DFT results

Al3Ca2GaPd4 (P-4m2) by DFT-r2SCAN => shear modulus 19.9 GPa, Young's modulus 55.7 GPa, Poisson ratio 0.40, density 5.77 g/cm³, hydrostatic bulk modulus 93.4 GPa, universal anisotropy index 1.4
Ba2Bi4In2Y (C2/m) by r2SCAN+rVV10 => reflectance (450 nm) 48 %, reflectance (550 nm) 44 %, reflectance (633 nm) 43 %, reflectance (650 nm) 42 %
Ni3Zn (I4/mmm) by DFT-r2SCAN => states at the Fermi level per eV per atom of its element (Ni 3d) 0.88, states at the Fermi level per eV per atom of its element (Zn 3d) 0.014
Na2RaS4Sn (I-42m) by DFT-HSE06 => calculated least direct gap 3.52 eV, calculated band gap with spin-orbit coupling 3.48 eV, calculated least direct gap with spin-orbit coupling 3.48 eV
O6Pd2Sr3 (C2/c) by DFT-r2SCAN => mean Bader basin volume (Sr) 16.2 Å³, mean Bader basin volume (Pd) 13.9 Å³, mean Bader basin volume (O) 13.1 Å³
Li2TlBi3S6 (C2/m) by DFT-r2SCAN => mean electron mass 0.25 electron masses
Br8H2NaPu (P-1) by r2SCAN+rVV10 => energy of formation -1.00 eV per atom
Cu2GePdSe4 (I-42m) by DFT-r2SCAN => reflectance (450 nm) 19 %, reflectance (550 nm) 22 %, reflectance (633 nm) 33 %, reflectance (650 nm) 34 %
Al2Pd3Zn (P4/mmm) by DFT-r2SCAN => mean interband ε2 from 800 to 2500 nm 15
GeN2PTi4 (P-6m2) by DFT-r2SCAN => plasma frequency 4.02 eV, rms Fermi velocity 4.69 ×10⁵ m/s, resistivity times mean free path 15.3 ×10⁻¹⁶ Ω m², lowest plasma frequency 2.87 eV, highest plasma frequency 4.49 eV, resistivity times mean free path along best axis 12.2 ×10⁻¹⁶ Ω m²
Fe3IrSi4Sr4 (Pm), 193Ir Mössbauer resonance by r2SCAN+rVV10 => isomer shift against Ir metal (Ir) 0.50 mm/s
AlAu4Cu2Sb (R-3m) by DFT-r2SCAN => absorption of a small sphere in water (400 to 700 nm) 17 μm²/μm³, absorption of a small sphere in water (700 to 1350 nm) 2.9 μm²/μm³